DFT results

Within r²SCAN, Au4 In6 K1 in P-6m2, No. 187 is found to have a resistivity times mean free path along worst axis of 22.0 ×10⁻¹⁶ Ω m².